Within PBEsol (partly with r²SCAN force constants) + T-matrix and Boltzmann transport, Sb on the Ge site (Sb$_{\mathrm{Ge}}$) in rutile GeO$_{2}$ (charge state +1, free-carrier scattering neglected, defect concentration 1 × 10²⁰ cm⁻³, directionally averaged) (remark: the same calculation in r2SCAN missed its lab check on dopants that give free carriers; the defect's scattering is probably a little low) is found to have a k$_{L}$ (T = 200 K) of 67.6 W m⁻¹ K⁻¹, a k$_{L}$ (T = 400 K) of 29.2 W m⁻¹ K⁻¹ and a k$_{L}$ (T = 600 K) of 18.7 W m⁻¹ K⁻¹.